Computed values

When a neutral Se vacancy in Sr2TeSe (R-3m) is calculated with r2SCAN+rVV10, the total magnetic moment change ΔM upon vacancy formation is 0.00 μB.
We ran r2SCAN+rVV10 on TlAg2InS4 (I-4, no. 82) and found that its formation energy from the elements is -0.4 eV per atom.
When Mn5As4 (P-43m, no. 215) is calculated with r2SCAN meta-GGA, the volume is 18 Å^3/atom.
We ran r2SCAN (on a learned potential's structures, which DFT didn't relax again where its forces were small, with any size correction from that potential's own relaxations) on TiTa2O7 (C2/c, no. 15) (ion: H, by: interstitial, directions: 1) and found that its lowest energy barrier for long-range migration of interstitial H is 0.64 eV.
We ran a learned potential, on slabs that it relaxed and DFT didn't on BaIrO3 (Pnma) and found that its weighted surface energy ⟨γ⟩ from the Wulff construction (slabs optimised with an ML potential, not with DFT) is 0.86 J m⁻², its relative area of the predominant {hkl} family on the equilibrium crystal shape (ECS), from MLIP-optimized slabs without DFT reoptimization is 46 %, its equilibrium morphology flatness from MLFF-optimised slabs without DFT re-optimisation is 1.06, its elongation of the equilibrium crystal shape from slabs relaxed with a machine-learned potential rather than DFT is 2.04 and its Wulff shape sphericity (MLIP-relaxed slabs, no DFT relaxation) is 0.86.
We ran r2SCAN meta-GGA on Ni3GeSi5 (P-3m1) and found that its bulk modulus B is 153 GPa.
When CsAg (Pm-3m) is calculated with r2SCAN+rVV10, the net spin moment is 0.0 μB/atom.
We ran r2SCAN meta-GGA on Hf2N2Po (Immm, no. 71) and found that its elastic shear modulus is 55 GPa and its Young modulus is 143 GPa.
When KTaW6Si6N18 (C2/m, no. 12) is calculated with r2SCAN meta-GGA, the ⟨γ⟩_Wulff is 0.72 J m⁻², the percentage of total facet area from the dominant form in the equilibrium morphology is 81 %, the flatness of the crystal's equilibrium form is 7.59, the equilibrium crystal shape (ECS) elongation is 1, the particle sphericity from the Wulff construction is 0.50 and the formation energy of a 5-nanometer particle is -0.888 eV per atom.
When Ba5Bi2Te2 (R3) is calculated with r2SCAN+rVV10, the ρ is 5.86 g/cc, the formation energy ΔEcp relative to the most competing phases is 56 meV per atom and the cohesive energy (E_coh) is 3.93 eV per atom.
We ran r2SCAN meta-GGA on Fe2CoAl8 (C2/m) and found that its net spin moment is 0.0 μB/atom.
We ran r2SCAN meta-GGA on FePtSi (Pnma, no. 62) and found that its ρ is 11.24 g/cc, its cohesive energy (E_coh) is 5.43 eV per atom and its total DOS at the Fermi energy is 0.314 per eV per atom.
When BaMgGeO4 (P6_3, no. 173) is calculated with HSE06 hybrid DFT, the calculated band gap Eg is 5.5 eV.
We ran r2SCAN meta-GGA on YMg3N3 (P6_3/mmc, no. 194) and found that its bulk modulus B is 130 GPa.
We ran HSE06 hybrid DFT on Sr2ZrSnSi2O10 (Pna21) and found that its net spin moment is 0.0 μB/atom.
When the (100) surface plane of pyrite PtP2 is calculated with r2SCAN meta-GGA, the E_vac − E_VBM is 5.6 eV.
When MnTi3N4 (P4/mmm, no. 123) is calculated with r2SCAN meta-GGA, the net spin moment is 0.0 μB/atom.
When 1T-ZrS2 is calculated with DD-r2SCANH with spin-orbit coupling, the Eg^dir − Eg (DD-r2SCANH) is 0.66 eV.
When LaSeF (P6_3/mmc, no. 194) is calculated with HSE06 hybrid DFT, the formation energy from the elements is -3.2 eV per atom.
We ran r2SCAN meta-GGA on Sc3InB4Sb2 (P-3m1) and found that its ρ is 5.46 g/cc, its cohesive energy (E_coh) is 5.06 eV per atom and its total DOS at the Fermi energy is 0.49 per eV per atom.
When Ba3SbBO3 (P6_3/mmc, no. 194) is calculated with HSE06 hybrid DFT, the calculated direct band gap is 2.44 eV, the calculated Eg (with SOC) is 2.32 eV, the ρ is 4.98 g/cc and the formation energy ΔEcp relative to the most competing phases is -41 meV per atom.
We ran r2SCAN meta-GGA on TiNb2WSe2 (C2/m) and found that its formation energy from the elements is -0.6 eV per atom.
We ran DFT (PBEsol) on Sc4Zr7Pb2B20 (P-6m2) and found that its ρ is 6.42 g/cc, its formation energy ΔEcp relative to the most competing phases is 27 meV per atom and its total DOS at the Fermi energy is 0.22 per eV per atom.
We ran r2SCAN meta-GGA on Ba3SrRu2O9 (P63/mmc) and found that its volume is 16 Å^3/atom.
Experimentally, AlAs (zinc blende, F-43m) has an electron mass of 0.71 m_e (density-of-states). When WZ AlAs is calculated with r2SCAN+rVV10, the electron DOS mass is 2.12 m₀, the m*_DOS,h is 1.31 m₀, the smallest splitting between the lowest and next conduction bands near the conduction band minimum is 0.25 eV, the smallest principal value of the conduction-band effective mass tensor is 0.29 m₀, the effective electron mass mn* in the direction of largest mass is 0.33 m₀ and the energy separation between the CBM and the opposite-spin conduction band edge is 0.00 eV.
We ran r2SCAN meta-GGA on Cr23C6-type Co23B6 and found that its formation energy from the elements is -0.1 eV per atom.
We ran r2SCAN meta-GGA on HfMo2In2C2 (P63/mmc) and found that its bulk modulus B is 164 GPa.
We ran r2SCAN+rVV10 on the (101) surface of Li2InGaTe4 (I-4) and found that its surface energy σ is 0.5 J m⁻².
When the (100) surface plane of Pb4ZrTiO12 (Cmmm, no. 65) is calculated with band alignment in G0W0 (on r2SCAN's bands), the ionization energy (G0W0) is 8.44 eV and the one-shot GW electron affinity at the most stable facet is 6.29 eV.
We ran r2SCAN meta-GGA on MoTc2Be (Fm-3m, no. 225) and found that its net spin moment is 0.0 μB/atom.
We ran DFT (PBEsol) on InAlSiS4 (I222, no. 23) and found that its formation energy from the elements is -0.8 eV per atom.
When Zr2TaGa (Fm-3m, no. 225) is calculated with r2SCAN meta-GGA, the ρ is 9.18 g/cc, the formation energy ΔEcp relative to the most competing phases is 277 meV per atom, the cohesive energy (E_coh) is 5.67 eV per atom and the total DOS at the Fermi energy is 0.98 per eV per atom.